compound  space group  method  theoretical E_g^dir (G0W0+SOC) [eV]  theoretical G0W0+SOC direct–fundamental gap difference [eV]
AlAsO4  P6222  G₀W₀@r2SCAN (with r2SCAN's spin-orbit coupling added)  8.12  0.00
AlPO4  P6222  G₀W₀@r2SCAN  9.47  0.01